With AM05, we obtain for ScS in Immm a density of states within about 0.4 eV of the Fermi level of 0.506 states/eV per atom.

Calculations on the (001) LiAg$_2$ surface in P2/m (6.7 Å film) with DFT-LDA yield a work function of 4.28 eV.

Calculations on a 2D sheet of HfSSe (under +2.4% of biaxial strain in its plane) with GGA-PBE (remark: doubtful) yield an ionization potential of 6.04 eV.

Calculations on NaBiO$_3$ in R-3c with AM05 yield a formation energy of -1.00 eV/atom.